Computed values

| Crystal | Symmetry | Functional | Remark | Enthalpy of formation [eV atom⁻¹] | expt. |
|---|---|---|---|---|---|
| cubic Laves phase Pt2Pu | - | LDA | - | -0.87 | formation enthalpy -190 kJ/mol (298 K, Knudsen effusion mass spectrometry) |
| NbW2Se2Te4 | P3m1 | HSE06 | doubtful: it includes the strain energy of another functional's geometry | -0.40 | - |
| In2Se3S2 | Cm | HSE06 | - | -0.38 | - |
| rhombohedral Ga4AlNP4 | R3m, No. 160 | r²SCAN | - | -0.49 | - |
| La2Ag3Ni | Pmm2 | SevenNet-0 (machine-learned potential) | - | -0.27 | - |
| trigonal Al4InFe7 | P-3m1, No. 164 | HSE06 | - | -0.07 | - |
| tetragonal CuLa2LiO2S2 | P-4m2, No. 115 | r²SCAN | - | -2.56 | - |
| tetragonal Cd8La2SrBa5 | I4/mmm, No. 139 | HSE06 | - | -0.32 | - |
| cubic InCo2U | Fm-3m, No. 225 | PBEsol | - | 0.05 | - |
| rhombohedral Fe8Ti3Mg | R3m, No. 160 | r²SCAN | doubtful | -0.15 | - |
| triclinic C6H10Cl4N4Ni | P-1, No. 2 | optB88-vdW | doubtful: it includes the strain energy of another functional's geometry | -0.28 | - |
| hexagonal WTe2 | P63/mmc, No. 194 | SevenNet-l3i5 (machine-learned potential) | doubtful: it includes the strain energy of another functional's geometry | -0.07 | WTe2 (Pmn21): formation enthalpy -38 kJ/mol (single crystal, 298.15 K, fluorine combustion calorimetry) |